We ran SOGGA on Mo4W2Nb [C2/m] (under 8 GPa) and found that its V/N is 15.2 Å³ per atom.